Task: estimate the PBEsol ΔSCF on r²SCAN+rVV10 geometries result for a Ge atom (in F3Ge; bonded to 3 F, and to O of the surface) of reacted GeF4 (split into F3GeHO (with OH from the slab, with no bond to the surface) and F (on Si)) on α-cristobalite SiO2 (101) with silanol number αOH = 4.9 nm⁻² (single silanols) (θ = 0.61 nm⁻²) (remark: not checked against measurements; a 3p hole stands in for the 3d one; other products may be lower).
Answer: XPS chemical shift of Ge 3d5/2 vs. Ge bonded to 4 F in GeF4(g) -1.84 eV

Task: estimate the ωB97M-V//ωB97X-D3(BJ) result for the gas-phase dissociation Zr(NH2)(NMe2)⁺ → Zr(NH2)⁺ + NMe2 (remark: not checked against measurements).
Answer: energy change on dissociation at 0 K 4.11 eV

Q: What does r2SCAN give for an O atom (bonded to 2 In and 2 Zn; 3.57 Å from the defect) at interstitial H (charge -1; as H on metal; nearest metals In at 1.8 Å, Ga at 2.8 Å, In at 3.1 Å, In at 3.1 Å and Zn at 3.2 Å) in low-density amorphous InGaZnO4 (4.75 g/cm³) (remark: not checked against measurements; a learned potential made the glass; usually not the lowest form at this charge; without the cell's charged background, about 0.2 eV higher per unit of positive charge; with the core hole its sign may differ)?
A: The O 1s binding energy shift without final-state effects, relative to the O average in the defect-free film is -0.52 eV and the O 1s binding energy shift without final-state effects, relative to the same atom in the absence of the defect is -0.21 eV.

Task: estimate the transition-state theory on RPBE with r²SCAN+rVV10's prefactor result for Cu/Cu(111), single adatom at a B-type step with alternating Cu and Si edge atoms (remark: the same calculation in r2SCAN+rVV10 missed its lab check on barriers; the added element's arrangement is assumed).
Answer: per-path rate constant for adatom hopping on the terrace at 25 °C 3.3e+10 s⁻¹ and per-path rate constant for adatom hopping on the terrace at 100 °C 7.7e+10 s⁻¹